Calculations on the point defect Na_{Zn} in wurtzite OZn (net charge -1 e) with r2SCAN yield an on-site force constant of Na (softest direction) of 6.1 eV/Å², an on-site force constant of Na (intermediate direction) of 7.1 eV/Å² and an on-site force constant of Na (stiffest direction) of 7.1 eV/Å².
Calculations on the point defect Naᵢ in alpha-Al₂O₃ in R3̄c (net charge +1 e) with PBEsol yield an on-site force constant of Na (softest direction) of 15.3 eV/Å², an on-site force constant of Na (intermediate direction) of 15.3 eV/Å² and an on-site force constant of Na (stiffest direction) of 28.1 eV/Å².